Simulation summary

Hf$_3$N$_2$O$_3$ in Cmcm (at 6 GPa) was studied in rSCAN, where its hole mass (harmonic mean over directions) equals 1.000 m_e.
ordered Ge$_{1.5}$Si$_{1.5}$N$_4$ in Pm was studied in r2SCAN, where its calculated smallest direct gap equals 3.923 eV.
Y$_2$SrSi$_2$ in P4mm was studied in PBE, where its lattice constant a equals 5.182 Å, its lattice constant c equals 6.854 Å, its density equals 2.902 g/cm³, its mean distance to the nearest neighbour equals 2.865 Å, its shortest distance from Si to its first shell of neighbours equals 2.777 Å and its longest distance from Si to its first shell of neighbours equals 3.028 Å.
Within PBEsol, ZnHgMgTe$_3$ in Pm is found to have a density of 5.853 g/cm³ and a mean distance to the nearest neighbour of 2.709 Å.
TlCl (thallium chloride) in Fm$\bar{3}$m (+1.5% shear strain between [110] and [001]) was studied in PBE (remark: without LO-TO splitting), where its highest zone-center phonon equals 61 cm⁻¹. Measurements on unstrained TlCl (CsCl type, Pm-3m) find a zone-centre TO phonon of 63.7 cm⁻¹.
Within EAM (force field), AgCo in P6$_3$/mmc is found to have an elastic constant C44 of 42.27 GPa, a Poisson's ratio (Hill average) of 0.351, a longitudinal speed of sound in a polycrystal of 4.716 km/s, a transverse speed of sound in a polycrystal of 2.262 km/s and an elastic Debye temperature of 312.0 K.
Within SCAN, Nb$_2$Pb$_4$O$_9$ in P$\bar{3}$m1 (at 4 GPa) is found to have a volume of 15.2 Å³ per atom.
Within r2SCAN, YLa$_3$O$_6$ in P3m1 (+1% biaxial strain in the (0001) plane) is found to have an electron effective mass of 1.18 electron masses.